Calculated properties

1. Ge3Si13 [Pmm2]: PBEsol lattice parameter a 3.874 Å, cell parameter along the b axis 7.748 Å, length of lattice vector c 10.92 Å
2. C2BiO3 [C2/m], neutral C vacancy, 36-atom cell: DSH calculated largest eigenvalue gap in the neighborhood of the Fermi level 4.079 eV, calculated energy separation between the highest filled and lowest empty states 4.079 eV
3. FePt2Zn [P4/mmm]: r2SCAN lattice parameter a 2.796 Å, length of lattice vector c 7.178 Å
4. MnFe5 [P6/mmm, No. 191]: PET-OMat-S (machine-learned potential) VRH shear modulus G 85.21 GPa, Young's modulus (Voigt–Reuss–Hill average) 194.4 GPa, C11 205.6 GPa, C12 20.21 GPa, C13 18.30 GPa, C33 298.8 GPa
5. Sr3Rh8B6 [Fmmm], neutral Rh vacancy (site 2 of 3), 34-atom cell: r2SCAN+SOC D(E) averaged from about 0.4 eV below to about 0.4 eV above EF 0.255 states/eV per atom
6. SrMg5Se6 [C2/m, No. 12]: HSE06 crystal density 4.285 g/cm³, nearest-neighbor distance averaged over all atoms 2.691 Å, lattice parameter a 6.869 Å, cell parameter along the b axis 11.92 Å, length of lattice vector c 6.858 Å, β (conventional cell) 109.5 °
7. (100) V3Co7 surface [C2/m, No. 12], d_slab = 12.4 Å: r2SCAN (remark: doubtful) net spin moment 0.33 μB/atom
8. VCo2Si3 [R3m, No. 160], Ni_Co (next to 7 Si and 1 V), substitution level 1/8: WC (remark: doubtful: it includes the strain energy of another functional's geometry) substitution energy -0.09 eV